First-principles data

Crystal; Symmetry; Theory; Average Bader charge of Pu [e]; Average Bader charge of Se [e]; Average Bader charge of Br [e]
Pu₇SeBr₁₂; R3̄; r2SCAN+U; 1.49; -1.52; -0.75